Calculations on Sn substituting for Si at the (112)[1-10] symmetric tilt grain boundary in C11b WSi2 (one solute atom per 0.82 nm²) with r²SCAN (remark: not checked against measurements; the solute relaxes over 1 Å off that site) yield a minimum segregation energy over all sites, relative to a substitutional site in bulk WSi2 (negative if bound) of -0.94 eV.